Simulation summary

Bi2Sb4S4Te5 [Cm], sheet, 2 layers | vdW-DF-cx | ionisation energy 5.13 eV
(11-20) KPrTe2 surface [R-3m], t_film = 4.6 Å | GGA-PBEsol | electron affinity (EA) 4.12 eV
(101) Cr2CoB2 surface [P4/mbm], t_film = 9.1 Å | HISS (remark: doubtful: it includes the strain energy of another functional's geometry) | γ_surf 2.80 J/m²
(110) MnCoPtAl surface [F-43m], t_film = 8.4 Å | r2SCAN meta-GGA | WF 4.78 eV
pyrite PtN2, Ir substituting for Pt, 1 of 8 replaced | r2SCAN meta-GGA | substitutional energy 0.28 eV
(010) CsRbAuP surface [Ama2], t_film = 15.2 Å | r2SCAN+D4 | WF 1.99 eV
CdAs2 [I4_122], Bi substituting for Cd, 1 of 8 replaced | MACE-MPA-0 (machine-learned potential) | substitutional energy 0.57 eV
ScIn4N5 [Cm], neutral N self-interstitial, supercell of 30 atoms | vdW-DF2 | net magnetic moment of the simulation cell (spin only) 1 Bohr magnetons | largest local spin magnetic moment μ_spin 0.457 Bohr magnetons
(110) W3Mo2Ni surface [Amm2], t_film = 7.8 Å | HSE06 hybrid DFT | calculated electronic band gap 0.00 eV
Ca2Pt4Ga3Al [P-4m2], neutral Ca self-interstitial, supercell of 30 atoms | HSE06 hybrid DFT | near-Fermi-level density of states (DOS, window half-width ≈ 0.4 eV) 0.316 states/eV per atom
RbNa2Bi [Fm-3m], (110) surface, 11.3 Å film | GGA-PBEsol | ionisation energy 2.74 eV
PdCd, (110) film, roughly 11 Å in thickness, outermost Cd sites occupied by Zn | r2SCAN meta-GGA | WF 4.21 eV
Na3Mn2SbO6 [C2/m], Pb substituting for Mn, 1 of 6 replaced | SCAN+rVV10 | net magnetic moment of the simulation cell (spin only) 5 Bohr magnetons | largest local spin magnetic moment μ_spin 4.511 Bohr magnetons
(100) Pt8Ge surface [I4/mmm], t_film = 16.5 Å | r2SCAN meta-GGA | near-Fermi-level density of states (DOS, window half-width ≈ 0.2 eV) 0.981 states/eV per atom
FeMn4CoPt4 [Amm2] | r2SCAN meta-GGA (remark: doubtful) | heat of formation -0.28 eV per atom
Sr2Ir3PtGa4 [P-4m2], Si substituting for Ga (site 1 of 3), 1 in 16 | BLYP (remark: doubtful: it includes the strain energy of another functional's geometry) | substitutional energy -0.19 eV